Computed values

a mean-field microkinetic model on rev-vdW-DF2 (worse than guessing on published processes) run on Ru growth on Ru(0001) by thermal ALD, half-cycle A: Ru(CO)₅, half-cycle B: O₃, doses: 10 Pa for 2 s then 100 Pa for 10 s, with 5 s purges (remark: this model missed its lab check; the model has no sink for the precursor's carbon, so any that stays limits growth; unlimited, CVD-like growth from an endless supply of gas, with solid C favoured) finished: net Ru loading per cycle at T = 200 °C = 1500 atoms/nm²